First-principles data

- ordered K0.5Rb1.5In2PbSn in I4mm: r²SCAN+rVV10 E$_{form}$ -0.3 eV/atom
- Sc6AlN7 in Immm, +0.8% biaxial strain in the (001) plane: HSE12s calculated minimum vertical band gap 1.639 eV, strain energy per atom 2.299 meV atom⁻¹, ⟨σ$_{∥}$⟩ (tension positive) 4.196 GPa
- AuGaS$_{2}$ in I$\bar{4}$2d, tetragonal: DFT (r2SCAN) hole effective mass m$_{h}$* harmonically averaged over directions 0.204 m_0
- TiIr$_{2}$ in Cmmm, orthorhombic: vdW-DF-C09 DOS within ~0.2 eV of E$_{F}$ 0.610 states/eV per atom
- CaHfO$_{3}$ in R$\bar{3}$, rhombohedral: hybrid DFT (HSE06) atomic volume 14 Å^3/atom
- CsMgAgTe$_{2}$ in Cmme, orthorhombic: SevenNet-0 (machine-learned potential) lowest optical phonon frequency at Γ (imaginary shown as negative) 16.24 cm^-1
- WO2 in P21/c: rSCAN DOS within ~0.4 eV of E$_{F}$ 0.159 states/eV per atom
- BaCaAg$_{2}$Sn$_{2}$ in Imm2, orthorhombic, (100)-plane biaxial strain: -2.25%, cell clamped out of plane: DFT (r2SCAN) mean NN distance 2.964 angstrom, distance from tin to the closest atom in its first coordination shell 2.808 angstrom, largest Sn–ligand distance in the first coordination shell 3.558 angstrom
- ZnIr$_{2}$Sn$_{2}$ in C2/m, monoclinic: optPBE-vdW atomic volume 19 Å^3/atom
- CsKSbF$_{6}$ in P3m1, trigonal: hybrid DFT (HSE06) atomic volume 19 Å^3/atom
- MgCdSn$_{2}$P$_{2}$As$_{2}$ in P1, triclinic: DFT-PBEsol longitudinal acoustic velocity (polycrystalline average) 4.428 km/s, v$_{t}$ (polycrystal) 2.327 km/s, Debye temperature (elastic) 260.7 K
- TiAs in P$\bar{6}$m2, hexagonal, (0001) plane strained biaxially by -3%: hybrid DFT (HSE06) DOS within ~0.2 eV of E$_{F}$ 0.205 states/eV per atom, spin polarization near the Fermi level 10.76 %, largest atomic spin magnetic moment 0.681 μ_B, strain energy per atom 20.88 meV atom⁻¹, ⟨σ$_{∥}$⟩ (tension positive) -6.754 GPa